formula	symmetry	system	method	remark	result
pentatitanium trisilicide (Ti₅Si₃)	P6₃/mcm, No. 193	Br trapped at a vacancy of Ti, the lowest of the inequivalent Ti sites, Br next to 5 Ti and 3 Si, including the vacancy's formation, Br taken from Br2 gas, removed Ti referred to the pure element	RPBE on rescaled r2SCAN geometries	not checked against measurements	heat of solution without zero-point correction 2.58 eV; energy of solution corrected for zero-point vibrations using r2SCAN frequencies 2.61 eV
amorphous La2Si2O7	-	one triplet O2 molecule, at one cell's lowest site, centred 2.81 Å from the nearest atom of the undisturbed glass, closest contact O to O 2.65 Å	r2SCAN on r2SCAN+rVV10 geometries	not checked against measurements; a learned potential made the glass; the search can miss sites where the gas takes an electron or reacts	insertion energy (from the gas phase, negative when bound) 0.03 eV
hafnium diboride (HfB₂)	P6/mmm, No. 191	hafnium-site tantalum	PBEsol on r2SCAN geometries	not checked against measurements; may not be converged with the cell's size	solution energy of Ta relative to bulk Ta and bulk Hf 0.93 eV
tantalum (Ta)	Im-3m, No. 229	nitrogen at an interstitial site, most stable site, N next to 6 Ta, N taken from N2 gas	r2SCAN+rVV10 on rescaled r2SCAN geometries	the same calculation in r2SCAN missed its lab check on heats of solution	heat of solution without zero-point correction -3.08 eV; energy of solution corrected for zero-point vibrations using r2SCAN frequencies -3.05 eV
nickel monoaluminide (NiAl)	Pm-3m, No. 221	aluminum-site niobium	DFT-r2SCAN	not checked against measurements	solution energy of Nb relative to bulk Nb and bulk Al 1.60 eV
Ti₂AlN	P6₃/mmc, No. 194	aluminum-site manganese	DFT-r2SCAN	not checked against measurements	solution energy of Mn relative to bulk Mn and bulk Al 0.96 eV
palladium silicide (Pd₂Si)	P-62m, No. 189	palladium-site gold, the lowest of the inequivalent sites, rich limits set by the pure elements or spontaneous vacancies, ignoring other compounds	PBEsol on r2SCAN geometries	not checked against measurements	defect formation energy of dissolved Au, Pd-rich chemical potentials, bulk Au reference 0.88 eV; defect formation energy of dissolved Au, Si-rich chemical potentials, bulk Au reference -0.26 eV
WSi2	I4/mmm	Nb on Si's site, rich limits set by the pure elements or spontaneous vacancies, ignoring other compounds	RPBE on r2SCAN geometries	not checked against measurements; may not be converged with the cell's size	defect formation energy of dissolved Nb, W-rich chemical potentials, bulk Nb reference 2.14 eV; defect formation energy of dissolved Nb, Si-rich chemical potentials, bulk Nb reference 2.59 eV
an extra Mo atom in amorphous ZrO2	-	charge +2, Fermi level at mid-gap, mean over cells' lowest sites	HSE06 on r2SCAN geometries	not checked against measurements; a learned potential made the glass; charge or spin leaves the guest in some cells	solution energy relative to a free Mo atom -5.07 eV
tantalum carbide (TaC)	Fm-3m, No. 225	carbon-site beryllium	PBEsol on r2SCAN geometries	not checked against measurements	Be impurity formation energy, referenced to bulk Be and diamond 1.83 eV
additional zirconium atom in the amorphous Ti₄₇N₃₃O₂₀ matrix	-	relaxed from the largest voids, mean over sites	PBEsol on r2SCAN geometries	not checked against measurements; a learned potential made the glass	dissolution energy relative to bulk Zr -1.55 eV
an extra Hf atom in amorphous Ta50Si20N30	-	relaxed from the largest voids, mean over sites	RPBE on r2SCAN geometries	not checked against measurements; a learned potential made the glass; an estimate, as the glass settled further at some sites	dissolution energy relative to bulk Hf -0.33 eV
zirconium nitride (ZrN)	Fm-3m, No. 225	nitrogen-site osmium	optB86b-vdW on r2SCAN geometries	not checked against measurements	solution energy of Os relative to bulk Os and N₂ 8.14 eV
amorphous phase of InGaZnO₄	-	one Ne atom, at one cell's lowest site, centred 2.15 Å from the nearest atom of the undisturbed glass, closest contact Ne to O 2.40 Å	r2SCAN on r2SCAN+rVV10 geometries	not checked against measurements; a learned potential made the glass	insertion energy (from the gas phase, negative when bound) 0.72 eV
iridium oxide (IrO₂)	P4₂/mnm, No. 136	iridium-site lithium	optB86b-vdW on r2SCAN geometries	not checked against measurements	solution energy of Li relative to bulk Li and bulk Ir -1.67 eV
additional ruthenium atom in the amorphous Y₂Si₂O₇ matrix	-	charge +4, Fermi level at mid-gap, mean over cells' lowest sites	DFT-r2SCAN	not checked against measurements; a learned potential made the glass	solution energy relative to a free Ru atom -0.80 eV
silicon-rich amorphous SiN:H containing 13 at.% hydrogen (modeled as Si₅₂N₅₆H₁₆)	-	one triplet O2 molecule, at one cell's lowest site, centred 2.46 Å from the nearest atom of the undisturbed glass, closest contact O to H 2.47 Å	rev-vdW-DF2 on r2SCAN+rVV10 geometries	not checked against measurements; the glass is a bond-switching model; the search can miss sites where the gas takes an electron or reacts	insertion energy (from the gas phase, negative when bound) -0.12 eV
additional germanium atom in the amorphous W₂C matrix	-	relaxed from the largest voids, mean over sites	RPBE on r2SCAN geometries	not checked against measurements; a learned potential made the glass; an estimate, as the glass settled further at some sites	dissolution energy relative to bulk Ge 1.10 eV
cobalt disilicide (CoSi₂)	Fm-3m, No. 225	silicon-site calcium, rich limits set by the pure elements or spontaneous vacancies, ignoring other compounds	RPBE on r2SCAN geometries	not checked against measurements	defect formation energy of dissolved Ca, Co-rich chemical potentials, bulk Ca reference 2.22 eV; defect formation energy of dissolved Ca, Si-rich chemical potentials, bulk Ca reference 2.84 eV
Ag	Fm-3m	K on Ag's site	PBEsol on r2SCAN geometries	not checked against measurements	dissolution energy of K, referenced to bulk K 1.44 eV
Ni3Si	Pm-3m	Li on Si's site	DFT-r2SCAN	not checked against measurements	solution energy of Li relative to bulk Li and bulk Si 1.97 eV
titanium nitride (TiN)	Fm-3m, No. 225	P trapped at a vacancy of N, P next to 6 Ti, including the vacancy's formation, P taken from P2 gas, removed N referred to the pure element	r2SCAN+rVV10 on rescaled r2SCAN geometries	not checked against measurements	heat of solution without zero-point correction 3.53 eV; energy of solution corrected for zero-point vibrations using r2SCAN frequencies 3.59 eV
iridium monosilicide (IrSi)	Pnma, No. 62	iridium-site sodium	optB86b-vdW on r2SCAN geometries	not checked against measurements	solution energy of Na relative to bulk Na and bulk Ir 2.14 eV
Mo₃Al	Pm-3n, No. 223	aluminum-site manganese	optB86b-vdW on r2SCAN geometries	not checked against measurements	solution energy of Mn relative to bulk Mn and bulk Al 1.37 eV
standard-density a-SiO₂ network prepared by the bond-switch technique	-	one Xe atom, at one cell's lowest site, centred 3.2 Å from the nearest atom of the undisturbed glass, closest contact Xe to O 3.27 Å	r2SCAN on r2SCAN+rVV10 geometries	not checked against measurements; the glass is a bond-switching model	insertion energy (from the gas phase, negative when bound) 0.08 eV
niobium carbide (NbC)	Fm-3m, No. 225	O trapped at a vacancy of C, O next to 6 Nb, including the vacancy's formation, O taken from O2 gas, removed C referred to the pure element	DFT-r2SCAN	not checked against measurements; the defect's cell may have distorted, which slightly raises its energy	heat of solution without zero-point correction -3.03 eV; ZPE-corrected solution energy -3.02 eV
WN	Pm-3m	Fe on W's site, rich limits set by the pure elements or spontaneous vacancies, ignoring other compounds	PBEsol on r2SCAN geometries	not checked against measurements	defect formation energy of dissolved Fe, W-rich chemical potentials, bulk Fe reference 1.76 eV; defect formation energy of dissolved Fe, N-rich chemical potentials, bulk Fe reference 0.67 eV
an extra Zr atom in amorphous Si3N4	-	charge +4, Fermi level at mid-gap, mean over cells' lowest sites	PBEsol on r2SCAN geometries	not checked against measurements; a learned potential made the glass; the guest binds to a flaw of the glass in some cells; this method may prefer other sites	dissolution energy relative to bulk Zr 2.39 eV; solution energy relative to a free Zr atom -4.40 eV
TaN	P-62m	Pd on Ta's site, the lowest of the inequivalent sites	PBEsol on r2SCAN geometries	not checked against measurements; may not be converged with the cell's size	solution energy of Pd relative to bulk Pd and bulk Ta 3.63 eV
Nb2N	P-31m	Sn on N's site, the lowest of the inequivalent sites, rich limits set by the pure elements or spontaneous vacancies, ignoring other compounds	PBEsol on r2SCAN geometries	not checked against measurements	defect formation energy of dissolved Sn, Nb-rich chemical potentials, bulk Sn reference 6.13 eV; defect formation energy of dissolved Sn, N-rich chemical potentials, bulk Sn reference 9.34 eV
tungsten carbide (WC)	P-6m2, No. 187	tungsten-site palladium, rich limits set by the pure elements or spontaneous vacancies, ignoring other compounds	PBEsol on r2SCAN geometries	not checked against measurements	defect formation energy of dissolved Pd, W-rich chemical potentials, bulk Pd reference 3.60 eV; defect formation energy of dissolved Pd, C-rich chemical potentials, bulk Pd reference 3.10 eV
ZrSi2	Cmcm	He trapped at a vacancy of Si, the lowest of the inequivalent Si sites, He next to 4 Zr and 6 Si, including the vacancy's formation, He taken from He gas, removed Si referred to the pure element	RPBE on rescaled r2SCAN geometries	not checked against measurements	heat of solution without zero-point correction 2.33 eV; energy of solution corrected for zero-point vibrations using r2SCAN frequencies 2.40 eV